DFT results

Task: estimate the RPBE//r²SCAN+rVV10 result for the reaction thiophene → C4H4S* (with its ring open) on bare (110) face of molybdenum (1.12 nm² periodic slab model) (remark: r2SCAN+rVV10 missed its lab check on barriers; the saddle may be that of another motion).
Answer: activation barrier from the adsorbed state 0.01 eV and transition-state energy referenced to the reactants at infinite separation -1.17 eV

Task: estimate the RPA+rSE@PBEsol//r²SCAN+rVV10 result for AlMe3 adsorbed on a free monolayer of MoS2, with one top S in 16 missing (undissociated, 0.72 molecules/nm²) (remark: not checked against measurements; counts from the monomer, though the vapour can be largely dimers).
Answer: adsorption energy (negative if bound) -0.66 eV

Q: What does HSE06 hybrid DFT give for (H2)_i in a-GaZnO (Ga:Zn = 1:5) (averaged over void-adjacent sites) (remark: a learned potential made the glass; not checked against measurements)?
A: The lowest one-step dissociation barrier of H2 to M–H and O–H (charge 0) is 0.53 eV and the lowest activation barrier ΔE‡ for single-step H2 migration (charge 0) is 0.81 eV.

Q: What does r²SCAN+rVV10 give for cubic zinc-blende GaN with 33.3% of the cations substituted by Nd (σ = 0, single SQS configuration, Ga32Nd16N48)?
A: The average Bader charge of Ga is 1.59 e, the average Bader charge of Nd is 1.84 e and the average Bader charge of N is -1.68 e.

Task: estimate the scalar-relativistic r²SCAN result for a free pair of neutral cadmium atoms (spin-polarized (unrestricted), lowest state found).
Answer: net number of unpaired electrons at 0.9 Å 2, net number of unpaired electrons at 1 Å 2, net number of unpaired electrons at 1.1 Å 2, net number of unpaired electrons at 1.2 Å 2, net number of unpaired electrons at 1.3 Å 2 and net number of unpaired electrons at 1.4 Å 2

Task: estimate the rev-vdW-DF2 result for the reaction cyclo[CH(CH2CH3)CH2CH2CH2CH2]* → cyclo[C(CH2CH3)CH2CH2CH2CH2]* + H* on Si-terminated CoSi2(111) (remark: this method missed its lab check).
Answer: transition-state energy relative to the adsorbed reactant 1.22 eV and ETS relative to the gas-phase reactant 0.68 eV

Q: What does r²SCAN+rVV10 give for a shorted capacitor of tetragonal (P4mm) BaTiO3 (001) between LaO-ended LaNiO3(001) electrodes (17 cation planes thick, ending in TiO2, cubic perovskite LaNiO3 strained to fit the film, abrupt single-domain model, planes counted from the interface that the polarization points away from) (remark: not checked against measurements)?
A: The local density of states at the Fermi energy in cation plane 7 is 0.0046 per eV per cation, the local density of states at the Fermi energy in cation plane 8 is 0.00015 per eV per cation, the local density of states at the Fermi energy in cation plane 9 is 0.020 per eV per cation, the local density of states at the Fermi energy in cation plane 10 is 0.00057 per eV per cation, the local density of states at the Fermi energy in cation plane 11 is 0.071 per eV per cation and the local density of states at the Fermi energy in cation plane 12 is 0.0017 per eV per cation.

Q: What does r²SCAN ΔSCF give for a B atom occupying an As lattice site in zinc-blende GaAs in F-43m (charge -2, atom: Ga with 1 B at 2.08 Å and 3 As at 2.53 Å, 2.1 Å from the defect) (remark: such values missed their lab check, which had only other elements; one k-point can split like atoms by about 0.3 eV)?
A: The ΔEB(Ga 2p) relative to the perfect crystal is -0.98 eV, the initial-state Ga 2p binding-energy shift with respect to the pristine crystal is -0.99 eV and the core-hole screening component of the gallium 2p XPS chemical shift vs. the defect-free crystal is 0.01 eV.

Task: estimate the optB88-vdW on rev-vdW-DF2 geometries result for an ordered monolayer of the amine C6H7N (R-NH2 → RNH2*, R = phenyl) on clean anatase TiO2(101) surface (Γ = 2.58 molecules nm⁻², 1/cell) (remark: this kind of calculation missed its lab check; such changes were mostly too negative).
Answer: work function change upon coating (vacuum level shift, no band bending) -1.49 eV

Task: estimate the HSE06 ΔSCF on r²SCAN+rVV10 geometries result for a Ru atom (in C12H15Ru; bonded to H and 7 C, and to Si of the surface) of reacted (benzene)(1,3-cyclohexadiene)ruthenium (turned into C12H15Ru (with H from the slab, on Si)) on Si0.5Ge0.5(100)-(2×1):H with one H per dimer atom (0.82 nm⁻² coverage) (remark: not checked against measurements; one random arrangement of the alloy; other products may be lower; less sure for a transition metal in a compound).
Answer: core-level Ru 3d5/2 binding-energy shift (relative to Ru bonded to 10 C in gaseous Ru(C6H6)(chd)) -0.68 eV

Task: estimate the ωB97M-V/SMD//B3LYP-D4 result for the oxidation of the Si-Si bond in the silicon cluster model Si(SiH3)(OH)2-SiH3 by aqueous H2O2/NH3 (extra explicit H2O: 3, etchant: 1 M and preassociated, oxidation: multistep) (remark: this method missed its lab check).
Answer: ΔG‡ at 25 °C (maximum rise in G from the reactants or any prior minimum) 50.4 kJ mol⁻¹ and log10 of the reaction rate per bond in 1/s from the Eyring equation at 25 °C with the preassociated etchant complex at 1 M 4.0

Q: What does r²SCAN+rVV10//PBE0-D3(BJ) give for the gas-phase reaction Al(Me-amd)(CH3)2 → Al(CH3)3 + CH3NCNCH3 (Me-amd: N,N'-dimethylacetamidinate) (remark: not checked against measurements)?
A: The molar enthalpy of reaction at 298 K is 268.2 kJ mol⁻¹.

Task: estimate the HSE06 ΔSCF on r²SCAN+rVV10 geometries result for an Al atom (in C2H6AlO; bonded to O and C, and to 2 O of the surface) of the adsorbed product of the step O-AlEt2* + H2O → O-AlEt(OH)* + C2H6 (earlier: AlEt3 monomer binds at O-H and loses Et as C2H6) on (0001)-oriented α-Al2O3 with its surface hydroxylated to 15.3 bridging OH per nm² (0.73 nm⁻² coverage) (remark: its lab check passed, but had no case like this; the product may have lower forms).
Answer: ΔEB(Al 2p3/2) relative to the substrate line 0.05 eV

Q: What does RPBE//rev-vdW-DF2 give for cyclo[C(C)CHCHCHCH]* + * → cyclo[C(C)CCHCHCH]* + H* over Ir(111)?
A: The transition-state energy relative to the adsorbed reactant is 0.84 eV.

Q: What does optB88-vdW//r²SCAN+rVV10 give for the reaction [C4H7O]* + Ru(chd)(CO)3 → [C4H7O]Ru(chd)(CO)2* + CO (Ru(chd)(CO)3 = tricarbonyl(1,3-cyclohexadiene)ruthenium) at a full inhibitor layer of butanal (bound by butanal → C4H7O* + ½ H2; 5.6 per nm²) on clean (100)-oriented TiN surface (1.78 nm² periodic slab model) (remark: not checked against measurements; from a constrained structure, not a true saddle)?
A: The transition-state energy referenced to the reactants at infinite separation is 4.06 eV.

Q: What does ωB97M-V/C-PCM//B3LYP-D4 give for the aqueous cleavage of the Si-Si bond of SiH-Si across the dimer of a nine-atom cage cut from Si(100) and capped with H (a cluster model of silicon) by HF2⁻ (3 further explicit waters, etchant at 1 mol/L, associative path) (remark: this method missed its lab check; the change with temperature is unreliable)?
A: The per-bond log10 TST rate (rate in s⁻¹) for 1 M etchant at T = 80 °C is -0.2.